Simulation summary

* amorphous In-Ga-Zn oxide (In:Ga:Zn = 2:1:3), In atom (bonded to 5 O; 3.62 Å from the defect) at interstitial H (charge -1; as H on metal; nearest metals In at 1.8 Å, In at 2.5 Å, In at 2.9 Å, In at 3.2 Å and Zn at 3.3 Å): r²SCAN (remark: such values missed their lab check, which had only other elements; a learned potential made the glass; usually not the lowest form at this charge) C_Q(¹¹⁵In) -227 MHz, EFG asymmetry parameter η 0.75
* α-quartz SiO2 (space group P3221), Pb on Si's site, charge +1, spin 1/2, about C1 symmetry, nucleus: Pb with 4 O at 1.97 to 2.21 Å, part of the defect, 2.21 Å from the atom with the most spin: DD-PBE0 on HSE06 geometries (remark: HSE06, which gave the structure, may spread the hole too far; the isotropic part lacks core polarization) isotropic ²⁰⁷Pb hyperfine coupling a -2.40 MHz, axial ²⁰⁷Pb hyperfine coupling b (A∥ = a + 2b) -16.5 MHz
* wurtzite ZnO with Sr on 16.7% of the cation sites, stress-free, one quasi-random Zn40Sr8O48 cell, single domain: r²SCAN (remark: not checked against measurements) piezoelectric constant e<sub>33</sub> 1.30 C m⁻², piezoelectric constant e<sub>31</sub> -0.64 C m⁻², piezoelectric constant e<sub>15</sub> -0.48 C m⁻², thin-film piezoelectric stress constant e31,f (clamped) -1.40 C m⁻²
* t-ZrO<sub>2</sub>(100) (space group P42/nmc) between Ti-terminated TiN(111) electrodes in short circuit, 8 cation planes thick, clamped to the polar phase's lattice, pseudocubic indices, fourfold axis in the plane along the polar phase's long axis, rock-salt TiN strained to fit the film, abrupt single-domain model: RPBE on r²SCAN+rVV10 geometries (remark: not checked against measurements; a band edge is near the Fermi level in r2SCAN+rVV10, so carriers may spill into the film) OOP electric field magnitude in the film 0.0 MV/cm
* Si-H bond cleavage in SiH(GeH<sub>3</sub>)<sub>2</sub>-H (SiGe cluster model) by aqueous OH⁻, 3 extra explicit H2O, [etchant] = 1 M, associative pathway: ωB97M-V/SMD//B3LYP-D4 (remark: this method missed its lab check) gas-phase electronic component of the free-energy barrier at 25 °C -54.8 kJ mol⁻¹, continuum solvation contribution to ΔG‡ at 25 °C 63.4 kJ mol⁻¹, vibrational zero-point term in the activation Gibbs energy at T = 25 °C 6.5 kJ mol⁻¹, ΔH‡_thermal (25 °C, excl. ZPE) -2.9 kJ mol⁻¹, ΔG‡ − ΔH‡ at 25 °C (entropic term, −TΔS‡) 59.2 kJ mol⁻¹
* atomic F on the Si-terminated MoSi<sub>2</sub>(112) surface (tetragonal phase): r²SCAN+rVV10//rev-vdW-DF2 (remark: the same calculation in rev-vdW-DF2 missed its lab check) adsorption energy (negative values indicate binding) -5.55 eV, formation energy ΔE<sub>f</sub> with respect to gaseous HF and H<sub>2</sub> -1.88 eV
* amorphous InGaZnO<sub>4</sub>, O atom (bonded to 1 In, 1 Ga and 1 Zn; 3.53 Å from the defect) at interstitial H (charge -1; as H on metal; nearest metals Zn at 1.6 Å, Zn at 1.8 Å, In at 2.7 Å, In at 2.7 Å and Zn at 3.2 Å): r²SCAN (remark: not checked against measurements; a learned potential made the glass; usually not the lowest form at this charge; includes a lasting rearrangement of the glass; without the cell's charged background, about 0.2 eV higher per unit of positive charge; with the core hole its sign may differ) initial-state ΔBE(O 1s) vs. the O mean in the defect-free film -0.20 eV, initial-state O 1s core-level binding energy shift relative to the same atom in the defect-free structure -0.26 eV
* gas-phase dissociative ionization e⁻ + YH(NHMe)2 → YH(NHMe)⁺ + NHMe + 2 e⁻: PBE0-D3(BJ)//ωB97X-D3(BJ) (remark: not checked against measurements) 0 K thermochemical threshold energy 9.40 eV
* the aqueous cleavage of the Si-O bond of Si(OH)3-OB(OH)2 (a cluster model of borosilicate glass) by F⁻, 3 further explicit waters, etchant at 1 mol/L, associative path: PBE0-D3(BJ)/SMD//B3LYP-D4 (remark: this method missed its lab check; the change with temperature is unreliable) log10 k (Eyring, per bond, k in s⁻¹, 80 °C, 1 M etchant) 4.0
* gas-phase reaction CdH2 → CdH + H: a collision-limit estimate on PBE0-D3(BJ) (remark: not checked against measurements) upper-bound log10 k(p→∞) at 200 °C, with k in s⁻¹ -15.1, upper-bound log10 k(p→∞) at 300 °C, with k in s⁻¹ -9.5, upper-bound log10 k(p→∞) at 400 °C, with k in s⁻¹ -5.6
* a-SiC:H (42 at.% H, Si<sub>40</sub>C<sub>44</sub>H<sub>60</sub>), reaction Si-C + H2 → Si-H + H-C of one molecule with one Si-C bond, arithmetic mean across 3 typical bonds: r²SCAN on r²SCAN+rVV10 geometries (remark: barely checked against measurements; the glass is a bond-switching model; probably about 0.2 eV too low, to judge by coupled cluster on molecules) E<sub>TS</sub> (vs. free gas + empty glass) 2.93 eV, E<sub>a</sub> (from the molecule's lowest state next to the bond) 2.81 eV
* HF-induced rupture of the Si–Si bond in the model silicon cluster Si(SiH<sub>3</sub>)<sub>2</sub>(OH)-SiH<sub>3</sub> in water with HCl present, direct mechanism without adduct formation, not the lowest-energy route found, 3 extra explicit waters, 1 mol L⁻¹ pre-associated etchant: ωB97M-V/SMD//B3LYP-D4 (remark: this method missed its lab check) activation free energy at 25 °C (largest rise from the reactants or any earlier minimum) 122.4 kJ mol⁻¹